Q: What does PBEsol+D3 give for rhombohedral BaSrTl2I6 (barium strontium thallium iodide) (space group #146) (remark: doubtful: it relaxed to a cell whose proportions differ from the given one's by over 8%)?
A: The formation enthalpy is -1.5 eV per atom.

Q: What does PET-OMat-S (machine-learned potential) give for monoclinic K2PuCl6 (potassium plutonium chloride) (space group #12)?
A: The formation enthalpy is -2.1 eV per atom.